Simulation summary

Within r2SCAN, the (11-20) NiAgCu2In2 surface (P3m1) (t_film = 4.4 Å) (remark: doubtful) is found to have an electronic density of states near the Fermi level (within about 0.2 eV) of 0.410 states/eV per atom.

Within HSE06, Pb substituting for Ba in BaOsF6 (R-3m) (1 in 4) is found to have a theoretical energy separation between the highest filled and lowest empty states of 2.168 eV, a net spin magnetic moment per cell of 8 Bohr magnetons and a highest spin magnetic moment among all atomic sites of 1.253 Bohr magnetons.

gamma-Nb4N3 was studied in PBEsol+SOC, where its electronic density of states near the Fermi level (within about 0.4 eV) equals 0.405 states/eV per atom.

Within PET-OMat-S (machine-learned potential), a copper atom occupying a palladium lattice site in TaPd2 (Immm) (1 in every 18 substituted) is found to have a substitution energy of 0.82 eV.